We ran r2SCAN+rVV10 on bis(ethylcyclopentadienyl)ruthenium adsorbed on a full inhibitor layer of N,N-dimethylaniline (bound by PhNMe2 → C8H10N* + ½ H2; 2.2 per nm²) on pristine (100) surface of TiN (1.78 nm² surface unit cell) (remark: its electronic state is in doubt) and found that its shortest distance from the molecule's H to an inhibitor's H is 2.08 Å, its height of the precursor's Ru above the undisturbed layer's top heavy atom is 2.7 Å and its net Bader charge of the adsorbed molecule is -0.02 e.

We ran r2SCAN+rVV10 on tetrakis(ethylmethylamido)hafnium adsorbed on a full inhibitor layer of acetic acid (bound by AcOH → C2H3O2* + ½ H2; 7.6 per nm²) on clean Ru(0001) surface (1.57 nm² surface unit cell) (remark: the inhibitors move aside, over an unknown barrier) and found that its shortest distance from the molecule's H to an inhibitor's H is 2.24 Å, its height of the precursor's Hf above the undisturbed layer's top heavy atom is 4.4 Å and its net Bader charge of the adsorbed molecule is 0.01 e.

We ran r2SCAN+rVV10 on tetrakis(tert-butoxo)hafnium adsorbed on a full inhibitor layer of (dimethylamino)trimethylsilane (bound by SiMe3(NMe2) + H* → SiC3H9* + C2H7N; 2.5 per nm²) on amorphous HfO₂ with 6.7 OH/nm² (1.19 nm² surface unit cell) (remark: crowded by its periodic images; one patch of a glass that a learned potential made) and found that its shortest distance from the molecule's H to an inhibitor's H is 2.13 Å, its height of the precursor's Hf above the undisturbed layer's top heavy atom is 1.6 Å and its net Bader charge of the adsorbed molecule is 0.00 e.

We ran r2SCAN+rVV10 on pentakis(dimethylamido)tantalum adsorbed on a full inhibitor layer of acetic acid (bound by AcOH → C2H3O2* + ½ H2; 7.4 per nm²) on bare W(110) (1.48 nm² cell) and found that its shortest distance from the molecule's H to an inhibitor's H is 2.14 Å, its height of the precursor's Ta above the undisturbed layer's top heavy atom is 4.7 Å and its net Bader charge of the adsorbed molecule is 0.01 e.